ordered Ga$_{1.5}$Al$_{0.5}$O$_3$ (space group Cm), temperature: 300, carriers: electrons, doping: 19 by r²SCAN -> second-best-axis μ$_n$ at 300 K computed with AMSET 197 cm2/V·s, ratio of POP to total scattering rate for electrons in the pristine crystal at T = 300 K 96 %, polar optical phonon scattering rate of electrons in the pure crystal at 300 K 27.1 per ps, AMSET carrier mobility at an n-type doping level of 10¹⁹ cm⁻³ and T = 300 K 130 cm2/V·s, σ (AMSET, n$_e$ = 10¹⁹ cm⁻³, T = 300 K) 209 S/cm, peak n-type thermoelectric power factor S²σ at 300 K along the most favorable axis, from AMSET 3.6 μW/(cm K²)
rhombohedral CaSnN2 (space group R-3m), temperature: 300, carriers: electrons, doping: 19 by r²SCAN -> second-best-axis μ$_n$ at 300 K computed with AMSET 744 cm2/V·s, ratio of POP to total scattering rate for electrons in the pristine crystal at T = 300 K 95 %, polar optical phonon scattering rate of electrons in the pure crystal at 300 K 10.9 per ps, AMSET carrier mobility at an n-type doping level of 10¹⁹ cm⁻³ and T = 300 K 366 cm2/V·s, σ (AMSET, n$_e$ = 10¹⁹ cm⁻³, T = 300 K) 586 S/cm, ZT at optimal n-type doping (T = 300 K, assumed κ$_L$) 0.16
Co4Ge3Sb6Te3 (space group R-3), temperature: 300, carriers: electrons, doping: 19 by r²SCAN -> second-best-axis μ$_n$ at 300 K computed with AMSET 90 cm2/V·s, ratio of POP to total scattering rate for electrons in the pristine crystal at T = 300 K 91 %, polar optical phonon scattering rate of electrons in the pure crystal at 300 K 16.7 per ps, AMSET carrier mobility at an n-type doping level of 10¹⁹ cm⁻³ and T = 300 K 58 cm2/V·s, σ (AMSET, n$_e$ = 10¹⁹ cm⁻³, T = 300 K) 93 S/cm, peak n-type thermoelectric power factor S²σ at 300 K along the most favorable axis, from AMSET 61.2 μW/(cm K²)
cuprite cuprous oxide, temperature: 300, carriers: electrons, doping: 19 by r²SCAN -> second-best-axis μ$_n$ at 300 K computed with AMSET 138 cm2/V·s, ratio of POP to total scattering rate for electrons in the pristine crystal at T = 300 K 53 %, polar optical phonon scattering rate of electrons in the pure crystal at 300 K 7.2 per ps, AMSET carrier mobility at an n-type doping level of 10¹⁹ cm⁻³ and T = 300 K 53 cm2/V·s, σ (AMSET, n$_e$ = 10¹⁹ cm⁻³, T = 300 K) 85 S/cm, peak n-type thermoelectric power factor S²σ at 300 K along the most favorable axis, from AMSET 11.2 μW/(cm K²)
c-zirconium(IV) nitride (space group I$\bar{4}$3d), temperature: 300, carriers: electrons, doping: 19 by r²SCAN -> second-best-axis μ$_n$ at 300 K computed with AMSET 364 cm2/V·s, ratio of POP to total scattering rate for electrons in the pristine crystal at T = 300 K 97 %, polar optical phonon scattering rate of electrons in the pure crystal at 300 K 10.9 per ps, AMSET carrier mobility at an n-type doping level of 10¹⁹ cm⁻³ and T = 300 K 321 cm2/V·s, σ (AMSET, n$_e$ = 10¹⁹ cm⁻³, T = 300 K) 515 S/cm, peak n-type thermoelectric power factor S²σ at 300 K along the most favorable axis, from AMSET 19.8 μW/(cm K²)
calcium gallate (CaGa$_2$O$_4$) (space group Fd$\bar{3}$m), temperature: 300, carriers: electrons, doping: 19 by r²SCAN -> second-best-axis μ$_n$ at 300 K computed with AMSET 198 cm2/V·s, ratio of POP to total scattering rate for electrons in the pristine crystal at T = 300 K 96 %, polar optical phonon scattering rate of electrons in the pure crystal at 300 K 26.3 per ps, AMSET carrier mobility at an n-type doping level of 10¹⁹ cm⁻³ and T = 300 K 132 cm2/V·s, σ (AMSET, n$_e$ = 10¹⁹ cm⁻³, T = 300 K) 211 S/cm, peak n-type thermoelectric power factor S²σ at 300 K along the most favorable axis, from AMSET 3.7 μW/(cm K²)